the gas-phase protolysis SiHCl3 + CH3OH → SiHCl2OCH3 + HCl; r2SCAN-D4//ωB97X-D3(BJ) (remark: the same calculation in ωB97M-V missed its lab check on activation energies); ΔH‡ (298 K, singlet path, vs. separated reactants): 39.9 kJ mol⁻¹
Ta (space group Im$\bar{3}$m), (123)[11$\bar{1}$] shear loading, all other σ$_{ij}$ = 0; r²SCAN (remark: not checked against measurements; the functionals may not fail in the same way); shear strain (engineering) at peak stress: 9.6 %
otherwise H-covered 4H-SiC(11-20), reaction SiF4(g) → SiF3* + F* (dissociative adsorption; SiF3 goes to the C atom and F to the Si atom) at two bonded surface atoms (bare Si and bare C), 1.07 nm² cell; r2SCAN+rVV10; d(Si–C) at the TS (bond formed): 2.88 Å; d(F–Si) at the TS (bond formed): 2.12 Å; transition-state interatomic distance of the Si–F bond broken in the reaction: 1.64 Å; lower bound on ν$_{imag}$ at the transition state: 117 cm^-1
clean Cu(111) surface, O atom (bonded to 3 Cu of the surface) of reacted HO2 (split into OH (on Cu) and O (on Cu)), surface concentration Γ = 1.14 nm⁻²; r2SCAN ΔSCF on r2SCAN+rVV10 geometries (remark: not checked against measurements; other products may be lower); XPS chemical shift of O 1s vs. O bonded to 2 H in H$_2$O(g) (adsorbate-free surface work function added): -6.40 eV; O 1s BE shift due to initial-state effects, relative to O with bonds to 2 H in H$_2$O vapor, with the adsorbate-free surface's WF added: 0.13 eV; screening contribution to the O 1s binding energy shift with respect to O bound to 2 H in gaseous H$_2$O, with the work function of the adsorbate-free surface added: -6.53 eV
clean Co(0001) surface, reaction [C5H7O2]* + MoCl5 → Cl* + [C5H7O2]MoCl4* at a full inhibitor layer of acetylacetone (enol) (bound by Hacac → C5H7O2* + ½ H2; 2.7 per nm²), in-plane cell area 1.47 nm²; r2SCAN+rVV10 (remark: not checked against measurements; from a constrained structure, not a true saddle; the top may be a constrained point on the way into the layer); apparent activation energy relative to the separated reactants: -0.45 eV
InGaZnO$_4$ (space group P2/m), Co incorporated on the Ga sublattice, cation-ordered structure, total magnetic moment 3 μB for q = +1 and 4 μB for q = 0; r²SCAN (remark: the spin is unsure; a lower electronic state was found; from an extrapolated curve; such barriers missed their lab check, and real ones can be far lower); E$_b$ (Marcus), electron capture, q = +1: 0.20 eV; Marcus barrier for hole capture in charge state 0: 0.09 eV
amorphous Ga-Zn-O with Ga:Zn = 1:2, Zn atom (bonded to 4 O; 2.63 Å from the defect) at an O vacancy holding two H (charge +2; as one H on metal and a hydroxyl; the missing O was bonded to 1 Ga and 3 Zn; nearest metals Ga at 1.9 Å, Zn at 1.9 Å, Zn at 2.1 Å, Zn at 2.8 Å and Zn at 3.3 Å); r²SCAN (remark: such values missed their lab check; a learned potential made the glass); C_Q (e²qQ/h) of ⁶⁷Zn: 13.3 MHz; EFG asymmetry parameter η: 0.36
α-Al$_2$O$_3$, C incorporated on the O sublattice, charge -1, spin 1/2, about C2 symmetry, nucleus: O with 4 Al at 1.80 to 2.09 Å, 2.64 Å from the atom with the most spin, mean of 2 alike; DD-PBE0 on HSE06 geometries; isotropic part of the ¹⁷O hyperfine tensor: -1.49 MHz; oxygen-17 anisotropic hyperfine constant b, defined by A∥ = a + 2b: -1.22 MHz; site spin magnetisation (Voronoi-cell integration): 0.005 electrons
polar orthorhombic (Pca21) ZrO2 with Ga on 3.12% of the cation sites and Nb on 3.12% of the cation sites, stress-free, one quasi-random Zr30GaNbO64 cell, uniform polarization reversal through the tetragonal structure; r2SCAN+rVV10 (remark: this method missed its lab check; real films switch at far lower fields); intrinsic E$_c$ from the steepest slope of the path (forward): 7.3 MV/cm; ideal coercive field from the steepest point of the switching energy profile, backward: 8.0 MV/cm
one Mo atom on free-standing pristine monolayer 1T-PtS2; r2SCAN+rVV10 (remark: not checked against measurements; a trap on the path costs more to leave); ΔE‡ for passage through the sheet, relative to the landing site: 0.00 eV
Cr(CO)6 adsorbed on bare TiN(100), coverage 0.86 per nm², intact; vdW-DF2; min. d(C–Ti), adsorbate C to surface Ti: 2.20 Å
clean W(110) surface, reaction MoOF4 → MoOF3* + F*, in-plane cell area 1.13 nm²; optB88-vdW//r2SCAN+rVV10 (remark: not checked against measurements; other bonds change too); ΔE, separated reactants → adsorbed products: -4.30 eV
uncovered, distorted (100) face of TaN in its cubic phase, Cl atom (bonded to Ta of the surface; one of 4 alike) of reacted SiCl4 (split into Si (on N) and 4 × Cl (on Ta)), surface concentration Γ = 0.65 nm⁻²; r2SCAN ΔSCF on r2SCAN+rVV10 geometries (remark: not checked against measurements; the thin slab distorts; the surface is metastable, as it has a lower form; the slab is probably too thin, so it may be 0.4 eV off; other products may be lower); Cl 2p3/2 XPS chemical shift referenced to Cl bonded to Si in the free SiCl$_4$ molecule after addition of the adsorbate-free surface's work function: -4.58 eV; initial-state contribution to the Cl 2p3/2 core-level shift relative to Cl bonded to Si in gas-phase SiCl$_4$, with the work function of the adsorbate-free surface added: -1.88 eV; core-hole screening part of the Cl 2p3/2 CLS relative to Cl bonded to Si in an isolated SiCl$_4$ molecule, with the pre-adsorption surface work function added to the binding energy: -2.70 eV
the reaction (CH3)3CN* → CH3C(CH2)(CH3)N* + H* on Mo(110); harmonic transition-state theory on RPBE//rev-vdW-DF2; log10 of the forward rate constant in s⁻¹ at 200 °C: 3.5; log10 of the forward rate constant in s⁻¹ at 300 °C: 5.1; log10 of the forward rate constant in s⁻¹ at 400 °C: 6.2; log10 of the backward rate constant in site⁻¹ s⁻¹ at 300 °C and unit coverages: 4.6
gas-phase ion-pair formation e⁻ + BH2(OSiMe3) → BH(OSiMe3)⁺ + H⁻ + e⁻; CCSD(T)//ωB97X-D3(BJ) (remark: not checked against measurements); reaction threshold energy from thermochemistry at 0 K: 9.25 eV
NH$_2$ on the bare (10$\bar{1}$0) surface of wurtzite ZnO, associative (non-dissociative) adsorption at 0.75 nm⁻²; RPBE-D3//r2SCAN+rVV10 (remark: not checked against measurements; a self-trapped state could be lower; the gap nearly closes, so it's sensitive to the cell and method); ΔE$_{ads}$ (negative means binding): -1.68 eV
beta-Si$_3$N$_4$ (space group P6$_3$/m), Sc incorporated on the Si sublattice, charge state -1, free-carrier scattering neglected, defect concentration 1 × 10²⁰ cm⁻³; HSE06 (partly with r2SCAN force constants) + T-matrix and Boltzmann transport (remark: the same calculation in r2SCAN missed its lab check on dopants that give free carriers; the defect's scattering is probably a little low; this method makes the pure crystal's conductivity far too high); in-plane (⊥ c) lattice thermal conductivity at 300 K: 64.2 W/m-K; κ$_{ph}$(300 K) along c: 115 W/m-K
RuCpEt(CO)2 adsorbed on bare β-Mo2N(001), associative (non-dissociative) adsorption at 0.69 nm⁻²; r2SCAN+rVV10 (remark: partly dissociated, with a bond stretched by over 18%; the surface is metastable, as it has a lower form); min. d(Ru–Mo), adsorbate Ru to surface Mo: 2.53 Å; min. d(C–Mo), adsorbate C to surface Mo: 2.05 Å; min. d(Ru–N), adsorbate Ru to surface N: 2.23 Å; min. d(O–Mo), adsorbate O to surface Mo: 2.20 Å; largest change in Ru–C bond distance upon adsorption: 1.907 Å; largest change in C–O bond distance upon adsorption: 0.091 Å
anatase (TiO$_2$), Al incorporated on the Ti sublattice, under the most favourable growth conditions for the dopant, Δμ_Al = -6.62 eV and Δμ_Ti = -7.8 eV relative to the elemental phases; r2SCAN with HSE06 band edges (remark: not checked against measurements); formation energy E$_f$ of the defect with charge +3 for a Fermi level at the top of the valence band: -0.20 eV; formation energy E$_f$ of the defect with charge +2 for a Fermi level at the top of the valence band: 0.05 eV; formation energy E$_f$ of the defect with charge -1 for a Fermi level at the top of the valence band: 2.74 eV; formation energy ΔE$_f$ with the Fermi level at the center of the bandgap: 0.92 eV
Ge (Fd-3m) doped with 1.56 at.% substitutional Al (6.8×10²⁰ cm⁻³), periodic neutral impurities, r2SCAN lattice of the undoped host, spin-orbit coupling neglected, conduction band minimum taken at the L point; LAK on r2SCAN geometries (remark: not checked against measurements); energy separation of the Γ valley from the lowest conduction band minimum in the undoped crystal: 0.032 eV; Gamma-valley energy shift with respect to the CB edge due to doping: 0.024 eV; energy separation of the Δ valley at 0.81 ΓX from the conduction band edge in the undoped material: 0.301 eV; dopant-induced change in the offset from the band edge of the conduction valley at 0.81 of the Γ–X line: -0.017 eV
tetragonal PbTiO$_3$(001) film (space group P4mm) between two short-circuited RuO$_2$-terminated SrRuO$_3$(001) electrodes, 25 cation planes thick, ending in PbO, cubic perovskite SrRuO3 strained to fit the film, abrupt single-domain model, planes counted from the interface that the polarization points away from; r2SCAN+rVV10 (remark: not checked against measurements); Fermi-level density of states of cation layer 1: 0.064 per eV per cation; Fermi-level density of states of cation layer 2: 0.017 per eV per cation; Fermi-level density of states of cation layer 3: 0.0017 per eV per cation; Fermi-level density of states of cation layer 4: 0.00044 per eV per cation; Fermi-level density of states of cation layer 5: 3.4e-05 per eV per cation; Fermi-level density of states of cation layer 6: 1.4e-05 per eV per cation
pristine C54 TiSi$_2$(001), O atom (bonded to Mo, and to Ti of the surface) of intact adsorbed MoO2Cl2, surface concentration Γ = 0.64 nm⁻²; r2SCAN ΔSCF on r2SCAN+rVV10 geometries (remark: not checked against measurements; the thin slab distorts; the surface is metastable, as it has a lower form; partly dissociated, with a bond stretched by over 18%; at best metastable, as a reacted form is lower); O 1s XPS chemical shift referenced to O bonded to Mo in the free MoO$_2$Cl$_2$ molecule after addition of the adsorbate-free surface's work function: -4.83 eV; initial-state contribution to the O 1s core-level shift relative to O bonded to Mo in gas-phase MoO$_2$Cl$_2$, with the work function of the adsorbate-free surface added: -1.90 eV; core-hole screening part of the O 1s CLS relative to O bonded to Mo in an isolated MoO$_2$Cl$_2$ molecule, with the pre-adsorption surface work function added to the binding energy: -2.93 eV
freestanding (112)-oriented tetragonal HfO$_2$ (P42/nmc) thin film with a thickness of 8 cation layers, Miller indices referred to a 3.6 × 3.6 × 5.2 Å cell, 1 H$_2$O adsorbed per 36 Å² surface cell on each side; one-shot HSE06 on r2SCAN+rVV10 orbitals and geometries (remark: not checked against measurements; it may have no barrier to the lower form; only metastable); relative energy ΔE taking the bulk m-phase (P21/c) and isolated H$_2$O at 0 K as zero: 315.1 meV per cation
clean Ru(0001) surface, band of the in-plane vibration of H bonded to three Ru (the lower in wavenumber of 2 such; one mode per cell) at the reacting site before the step Et* + H* → C2H6 (earlier: C2H6 dissociates at a bond to H), 1.0 nm² per periodic cell; rev-vdW-DF2 (remark: such values missed their lab check in r2SCAN+rVV10); harmonic normal-mode frequency: 762 cm^-1
intermediate in the aqueous oxidation of the Si-Si bond of SiH(GeH3)(SiH3)-SiH3 (a cluster model of SiGe) by H2O2, 3 further explicit waters, etchant at 1 mol/L, multistep oxidation; at this point: with the bond whole; B3LYP-D4/C-PCM; silicon–silicon separation along the bond to the leaving group: 2.361 Å
amorphous mixed oxide of indium, gallium and zinc in the atomic proportions 2:1:1, O atom (neighbours Zn at 1.92 Å (which has 4 O), Zn at 1.95 Å (4 O), In at 2.20 Å (5 O), In at 2.28 Å (5 O); 2.63 Å from the defect) at an O vacancy holding two H (charge +1; as two H on metals; the missing O was bonded to 1 In, 1 Ga and 2 Zn; nearest metals In at 1.8 Å, Zn at 2.2 Å, Zn at 2.2 Å, Ga at 2.3 Å and Zn at 3.5 Å); LAK on r2SCAN geometries (remark: a learned potential made the glass; the structure isn't a minimum in HSE06; this form is never the stable one in HSE06); site-projected s spin magnetisation (PAW sphere): 0.002 electrons; on-site p spin magnetisation within the PAW radius: 0.072 electrons
amorphous In-Ga oxide (In:Ga = 2:1), O atom (bonded to 1 In and 2 Ga at 1.84 to 2.13 Å), defect-free, quenched sample 2; LAK on r2SCAN geometries (remark: such values missed their lab check; a learned potential made the glass); NQCC C_Q for ¹⁷O: 5.03 MHz
bixbyite In$_2$O$_3$, Nb incorporated on the In sublattice, 24d Wyckoff site with 6 oxygen neighbors, average site–O distance 2.19 Å; DD-RSH-CAM + a hydrogenic model with r2SCAN's band mass (remark: less sure for a partly filled d or f shell; the host's gap may be too wide); double donor level (+2/+1) above E$_v$: 3.58 eV; double donor level (+2/+1) below E$_c$: 0.10 eV; donor level (+1/0) above E$_v$: 3.65 eV; donor level (+1/0) below E$_c$: 0.03 eV
freestanding (001)-oriented monoclinic Hf$_{0.5}$Zr$_{0.5}$O$_2$ (P21/c) thin film with a thickness of 6 cation layers, Hf and Zr on alternating planes, each surface covered with 1 H$_2$O per 27 Å² cell; r2SCAN+rVV10 (remark: not checked against measurements; sensitive to the arrangement of H; the k-mesh can miss a band edge); ionisation potential referenced to the higher of the two faces' vacuum levels: 7.12 eV; ionisation energy on the lower-vacuum-level side: 7.02 eV; electron affinity (EA) at the higher-vacuum-level face: 2.73 eV; E$_{vac}$ − E$_{CBM}$ on the side where the vacuum level is lower: 2.63 eV; computed VBM–CBM gap (counting any surface states): 4.38 eV
gas-phase dissociative electron attachment e⁻ + SnMe2(SiH3) → SnMe2 + SiH3⁻; r2SCAN-D4//ωB97X-D3(BJ) (remark: not checked against measurements); reaction threshold energy from thermochemistry at 0 K: 0.38 eV
elementary step cyclo[CCCHCHCHCH]* + O* -> cyclo[CCCCHCHCH]* + OH* on the Ir(211) surface; rev-vdW-DF2 (remark: the barrier may be too low, as DFT didn't follow the whole path); TS C···H distance (bond cleavage): 1.61 Å; H-O separation at the saddle point for the nascent bond: 1.08 Å; ν$_{imag}$ of the transition state (magnitude, slab frozen): 344 cm^-1; transition-state net Bader charge of the adsorbate: -0.92 e; zero-point energy correction to the forward activation energy: -0.13 eV
clean Si(001)-2×1, strained by −1.5% in its plane, reaction Al (second layer) + Si (top layer) → Al (top layer) + Si (second layer) (direct exchange between the top two layers; the two bonded atoms swap places directly, with no adatom or vacancy to help), 2.29 nm² cell; r2SCAN+rVV10 (remark: not checked against measurements; the reference surface relaxed to a lower form); E$_a$: 1.34 eV; activation energy of the reverse reaction: 1.75 eV